When the V2Cr2Tl3RbCl12 (100) surface (No. 6) is calculated with r²SCAN, the surface energy is 0.14 J/m². We ran r²SCAN on the (101) surface of HfTa3Si2 (Fmm2) and found that its surface energy is 2.61 J/m². When the (110) face of Mn2AlO6 (manganese aluminum oxide) (No. 60) is calculated with r²SCAN, the surface energy is 0.81 J/m². We ran r²SCAN on the intermetallic Cu3Sn (0001) surface (No. 194) and found that its surface energy is 1.03 J/m². We ran r²SCAN on the (116) surface of V5B6 (I41/amd) and found that its surface energy is 3.24 J/m². When the (0001) face of pure-silica chabazite (silicon(IV) oxide) (No. 166) is calculated with r²SCAN (remark: may be polar), the surface energy is 1.93 J/m². When SiO2 (amorphous) is measured, the mean surface energy is 0.259 J/m² (296 K, surface in air, HF solution calorimetry). When the SnGa7Mg15CuAg8S32 (1-10) surface (No. 1) is calculated with r²SCAN (remark: may be polar), the surface energy is 0.59 J/m². We ran r²SCAN on the intermetallic Ni3Ga2Al (0001) surface (No. 191) (nonmagnetic calculation) and found that its surface energy is 1.61 J/m². When the (112) face of CdCoO3 (cadmium cobalt oxide) (No. 62) is calculated with r²SCAN (remark: may be polar), the surface energy is 0.87 J/m². When the (113) face of Co5Ge (cobalt germanide) (No. 123) is calculated with r²SCAN, the surface energy is 1.78 J/m². We ran r2SCAN+rVV10 on the (100) face of Li2Mo3Te4 (lithium molybdenum telluride) (No. 2) and found that its surface energy is 0.41 J/m². When the (051) face of Ca5YGe3 (calcium yttrium germanide) (No. 44) is calculated with GGA-PBEsol, the surface energy is 0.69 J/m². When the (110) face of Cd3SiO5 (cadmium oxyorthosilicate) (No. 129) is calculated with r²SCAN, the surface energy is 1.11 J/m². When the (11-28) face of HfMoC2 (hafnium molybdenum carbide) (No. 194) is calculated with r²SCAN, the surface energy is 2.97 J/m². When the (114) face of Ta2O5 (tantalum(V) oxide) (No. 141) is calculated with r²SCAN (remark: perhaps lowered by a distortion), the surface energy is 1.00 J/m². When the (001) face of Ac2PtN3 (actinium platinum nitride) (No. 71) is calculated with r2SCAN+rVV10, the surface energy is 1.45 J/m². We ran r2SCAN+U on the Na2Ca6Mn8Si15H3O45B (010) surface (No. 1) (remark: may be polar) and found that its surface energy is 0.97 J/m². We ran GGA-PBEsol on the intermetallic HfTl (021) surface (No. 63) and found that its surface energy is 0.95 J/m². We ran r²SCAN on the (100) face of Ca2NbO4 (calcium niobium oxide) (No. 61) and found that its surface energy is 1.06 J/m². We ran r²SCAN on the intermetallic Hf2TiAl (100) surface (No. 139) and found that its surface energy is 1.84 J/m². When the (20-1) surface of Ir2Si (P2/m) is calculated with r²SCAN, the surface energy is 1.79 J/m². We ran r²SCAN on the Sn7Cs24As2Te23 (100) surface (No. 1) and found that its surface energy is 0.20 J/m². We ran r2SCAN+rVV10 on the Sc5Te4Se4 (100) surface (No. 1) and found that its surface energy is 0.58 J/m². We ran r²SCAN on the intermetallic PdPtIn2 (02-21) surface (No. 164) and found that its surface energy is 1.05 J/m².